With rev-vdW-DF2, we obtain for an ordered monolayer of the aminosilane C22H49NSi (O-H* + R-SiMe2(NMe2) → O-SiMe2R* + HNMe2, R = octadecyl) on α-quartz SiO2(10-10) with 7.6 vicinal silanols per nm² (2.55 molecules per nm², 2 per cell) (remark: this kind of calculation missed its lab check) a d_SAM (top uncoated-surface atom to top adsorbate atom, excl. H) of 13.4 Å.
Calculations on a freestanding (001)-oriented tetragonal HfO2 (P42/nmc) thin film with a thickness of 6 cation layers (indexed on a 3.6 × 3.6 × 5.2 Å cell, with 1 HF taken up on each face per 25 Å² cell) with PBEsol on r²SCAN+rVV10 geometries (remark: not checked against measurements; the film left that phase as it relaxed, and what it became depends on the search; the bare film is only metastable) yield a ΔE_ads per HF vs. the bare slab (exothermic if negative) of -2.673 eV.